Computed values

| Compound | Space group | Case | experiment | Theory | Remark | Result |
|---|---|---|---|---|---|---|
| AgSn$_2$As$_2$ | R$\bar{3}$m | - | - | DFT (LDA) | - | mean atomic volume 22.6 Å³ per atom |
| VSi | Fm$\bar{3}$m | - | - | RPBE | without LO-TO splitting | maximum zone-center phonon frequency (no LO-TO splitting) 387 1/cm |
| CdI2-type HfS$_2$ | - | [1$\bar{1}$00]–[0001] shear strain: +0.75% | unstrained HfS2 (P-3m1): band gap 2.0 eV (indirect) | PW91+SOC | - | theoretical VBM–CBM gap 0.79 eV |
| TiCrN2 | P3m1 | +1.5% uniaxial strain along [0001] | - | r²SCAN+rVV10 | - | net magnetization 0.70 μB per atom |
| SnGe$_3$ | R3m | [0001]–[1$\bar{1}$00] shear strain: +4.5% | - | DFT-PBE | - | electronic DOS in a window of about ±0.2 eV centered on the Fermi energy 0.084 states/eV per atom; strain energy 5.101 meV per atom; shear stress τ 1.317 GPa |
| Mo4S3Te5 | Pm | +3% biaxial strain in the (001) plane | - | PET-OMAD-S+D3(BJ) (machine-learned potential) | - | strain energy 22.01 meV per atom; average in-plane normal stress (+ tensile, − compressive) 5.441 GPa |
| InGaNAs | P3m1 | (11$\bar{2}$0) plane strained biaxially by -0.5% | - | MACE-MPA-0 (machine-learned potential) | - | mean atomic volume 19.4 Å³ per atom |
| Pt3Fe | Pm-3m | on the lattice of Ni3Fe | - | SevenNet-0 (machine-learned potential) | - | bulk elastic modulus 1514 GPa |
| SnMgS$_2$ | P4mm | - | - | vdW-DF-cx | doubtful | average electron effective mass 0.23 mₑ |
| WMoSe$_4$ | - | sheet, ε$_{yy}$ = +2.25%, other strain components zero, y in-plane and ⊥ shortest lattice vector | - | MACE-MPA-0 (machine-learned potential) | without LO-TO splitting | maximum zone-center phonon frequency (no LO-TO splitting) 312 1/cm |
| Zr$_3$TiO$_8$ | Pmm2 | - | - | DFT (LDA) | - | directionally averaged hole effective mass (harmonic mean) 1.582 mₑ |
| In$_4$PAs$_2$Sb | R3m | (0001) plane strained biaxially by -1.5% | - | DFT-PBE | - | strain perpendicular to the (0001) plane 0.860 % |
| CuPt-ordered InGaSb$_2$ | - | - | - | DFT-PBE | - | unit-cell edge length a 4.534 Å; lattice parameter c 22.24 Å; theoretical density 5.385 g/cm³; mean distance to the closest neighbouring atom 2.735 Å; shortest center-to-vertex distance in the Ga coordination polyhedron 2.688 Å; largest Ga–ligand distance in the first coordination shell 2.748 Å |
| Mo$_2$Ru$_2$CP$_3$ | P3m1 | biaxially strained by +2.25% in the (0001) plane, cell otherwise fixed | - | DFT-PBE | - | electronic DOS in a window of about ±0.2 eV centered on the Fermi energy 0.666 states/eV per atom; strain energy 18.50 meV per atom; average in-plane normal stress (+ tensile, − compressive) 9.504 GPa |
| ScCdInO$_4$ | R3m | - | - | DFT-r2SCAN | - | average electron effective mass 0.28 mₑ |
| MoP | P$\bar{6}$m2 | biaxially strained by +2% in the (10$\bar{1}$0) plane, cell otherwise fixed | - | DFT-r2SCAN | - | frequency of the lowest Γ-point optical mode (negative values denote imaginary frequencies) 361.8 1/cm |